ordered Mg0.25Zn0.75O [P3m1], +1% (0001) biaxial strain | DFT-PBE (remark: doubtful) | static k value 9
rutile titanium(IV) oxide, uniaxial strain ∥ [001]: -2.4%, transverse dimensions constant | DFT (r2SCAN) | static k value 156 [experiment: unstrained TiO2 (rutile, P42/mnm): static permittivity 114]
Cs2F6LiY [Fm-3m] | DFT (LDA) | static k value 9
cesium hexafluoroniobate(V) (CsNbF6) [R-3], under uniaxial strain of -0.5% in the [0001] direction | DFT-PBEsol | static k value 7
InN3ScY [Imm2] | DFT (LDA) | static k value 50
HfZrO4 [P-4m2], +1.5% biaxial strain in the (001) plane | DFT-PBEsol (remark: doubtful) | static k value 153 [experiment: Hf0.5Zr0.5O2 (alloy, Pca21): static permittivity 33.66 (at 100 kHz, 12 nm ALD ferroelectric film between TiN electrodes, annealed at 500 °C, from butterfly-shaped voltage sweep, capacitance-voltage)]
2H-aluminium nitride, at 6 GPa | r2SCAN+D4 | static k value 8 [experiment: AlN (hexagonal, P63mc) at ambient pressure: static permittivity 9.1]